formula & symmetry & functional & remark & longitudinal speed of sound in a polycrystal [km/s] & transverse speed of sound in a polycrystal [km/s] & elastic Debye temperature [K] & experiment \\
\hline
Mg4Rh8AlSi3 & Pm-3m & DFT-PBEsol & - & 6.329 & 3.486 & 489.2 & - \\
In4SbP3 & P-43m & DFT (r2SCAN) & - & 4.499 & 2.466 & 269.8 & - \\
MoCu2Ru2Ni3 & Pmm2 & DFT-PBEsol & - & 5.796 & 2.766 & 403.2 & - \\
Al3Ga3N2P3As & Cm & PET-OMat-S+D3(BJ) (machine-learned potential) & - & 6.603 & 3.742 & 482.1 & - \\
MgY2Zn3Cd & Cm & DFT-PBEsol & - & 4.354 & 2.372 & 288.3 & - \\
Co2Pt3Ni4 & C2/m & DFT-PBEsol & - & 5.231 & 2.754 & 399.3 & - \\
Cd2SnGeP3As & P1 & DFT-PBEsol & - & 4.641 & 2.502 & 287.2 & - \\
In3Bi3Te5Se & Cm & DFT (r2SCAN) & - & 2.286 & 1.261 & 128.3 & - \\
ZrTiV2Mo4N8 & C2/m & DFT-PBEsol & - & 8.881 & 5.189 & 804.3 & - \\
Sr5PbTe6 & P-31m & N12 & - & 3.324 & 1.881 & 187.4 & - \\
AlGa4N3As2 & P1 & PET-OMat-S+D3(BJ) (machine-learned potential) & - & 6.146 & 3.560 & 477.1 & - \\
TiRuIrAl & F-43m & MACE-MPA-0 (machine-learned potential) & - & 6.173 & 3.300 & 452.7 & - \\
Al9Ni4Pt2 & R3 & DFT-PBEsol & - & 6.285 & 3.599 & 490.0 & - \\
LaYbSe2S & Cmc2_1 & DFT-PBEsol & - & 3.983 & 2.012 & 229.9 & - \\
Hg2Al3GaSe4 & Cm & DFT (r2SCAN) & - & 2.555 & 1.423 & 155.5 & - \\
MnRh3Pt & P2_1/m & DFT-PBEsol & not the ground state & 5.529 & 3.112 & 432.4 & - \\
Al5As3PSb & Cm & DFT (r2SCAN) & - & 6.037 & 3.466 & 399.9 & - \\
Ge10Sn3SiC2 & Cm & PET-MAD-S 1.6 (machine-learned potential) & - & 4.911 & 2.791 & 332.6 & - \\
TaNb5In2 & I4/mmm & DFT-PBEsol & - & 4.981 & 2.580 & 325.9 & - \\
RuRhFe2P4 & Pm & DFT-PBEsol & - & 7.121 & 3.900 & 563.0 & - \\
Sr2CaPdAl3Ge2 & Amm2 & hybrid DFT (HSE06) & - & 5.053 & 3.037 & 355.9 & - \\
HfTa4Ti3Si4 & Amm2 & DFT-PBEsol & - & 5.916 & 3.534 & 464.1 & - \\
Ga4Al3InAs6Sb2 & Cm & PET-MAD-S 1.6 (machine-learned potential) & - & 4.696 & 2.679 & 303.1 & - \\
cubic BaF2 & Fm-3m & DFT (r2SCAN) & - & 4.409 & 2.287 & 281.6 & longitudinal speed of sound = 4.342 km/s (fluorite, 298 K, Hill average, pulse superposition), transverse speed of sound = 2.28 km/s (fluorite, polycrystal), Debye temperature = 280.8 K (fluorite, 298 K, from elastic constants, from room-temperature elastic constants, Hill average, ultrasonic pulse) \\
ScPd6PbGe & P-6 & DFT-PBEsol & - & 4.245 & 1.902 & 252.8 & - \\
Fe5Ni & P-1 & DFT (r2SCAN) & - & 5.945 & 3.043 & 447.7 & - \\
FeCo6Ga3 & P21/m & DFT-PBEsol & - & 5.772 & 2.896 & 431.9 & - \\
Pd5Ni & C2/m & DFT (r2SCAN) & - & 4.808 & 2.322 & 319.1 & - \\
MnFe3 & I4/mmm & DFT-PBEsol & doubtful & 7.075 & 4.268 & 646.0 & - \\
Pd3Al & I4/mcm & EAM (force field) & doubtful & 4.713 & 2.138 & 289.9 & - \\
K3AgAu2As2 & C2/m & DFT-PBEsol & - & 2.651 & 1.379 & 153.5 & - \\
ScFe2GeC & Cmcm & DFT (r2SCAN) & - & 6.433 & 3.348 & 477.5 & - \\